Simulation summary

Compound; Space group; System; Functional; Remark; Result
monoclinic hafnia; P2_1/c, no. 14; vacant Hf site, charge state -3, total spin 1/2, approximate point group C1; HSE06; this charge is never the stable one; "summed spin population Σρ(Hf) -0.02 electrons; summed spin population Σρ(O) 1.02 electrons"
gas-phase reaction SbCl3(CO) → SbCl3 + CO; -; -; CCSD(T)//PBE0-D3(BJ); "not checked against measurements; a ligand is only loosely held"; BDE at 298 K 6.7 kJ/mol